revTPSS gives a nanosheet of Ga2 S1 Se1 (+1% uniaxial strain along a shortest lattice vector) (remark: doubtful) an IP of 6.0 eV.
DFT-PBEsol gives a nanosheet of Bi1 S1 Sb1 Te2 an IP of 5.2 eV.
rev-vdW-DF2 predicts that a nanosheet of Ge4 S1 Se1 Te2 (+2% biaxial strain in its plane) has an IP of 4.7 eV.
DFT-PBEsol gives a nanosheet of arsenious sulfide (-2% uniaxial strain in its plane, at right angles to a shortest lattice vector) an IP of 5.7 eV.
DFT-PBEsol predicts that a sheet of TiSn3S8 (on the lattice of ZrSn3S8) has an IP of 6.5 eV.
DFT-PBEsol gives a sheet of GeBi2Te4 (+1.5% biaxial strain in its plane) (remark: doubtful) an IP of 5.4 eV.
AM05 gives a nanosheet of gallium monoselenide (+2.4% biaxial strain in its plane) an IP of 5.7 eV.
WC gives a nanosheet of Ge1 O2 Sn1 (-1.2% uniaxial strain along a shortest lattice vector) an IP of 5.4 eV.
DFT-PBE predicts that a nanosheet of zirconium disulphide (+2% biaxial strain in its plane) has an IP of 6.6 eV.
DFT-PBE predicts that a nanosheet of Mo1 S4 Se2 W2 (remark: doubtful) has an IP of 5.8 eV.
DFT-PBEsol predicts that a nanosheet of Bi2 Ge1 S2 Te2 (+3.2% uniaxial strain in its plane, at right angles to a shortest lattice vector) (remark: doubtful) has an IP of 5.6 eV.
hybrid DFT (HSE06) gives a sheet of GeSSe (+3% biaxial strain in its plane) (remark: doubtful) an IP of 6.8 eV.
WC gives a sheet of GaS an IP of 6.2 eV.
r2SCAN+rVV10 gives a nanosheet of Pt2 S2 Se1 Sn1 Te3 (+1.2% uniaxial strain along a shortest lattice vector) (remark: doubtful) an IP of 5.6 eV.
HSE06@PBE gives a sheet of Sn2Ge2Se5S3 (+2.4% biaxial strain in its plane) (remark: doubtful) an IP of 6.7 eV.
DFT (LDA) predicts that a nanosheet of Mo1 S1 Se1 (remark: doubtful) has an IP of 5.7 eV.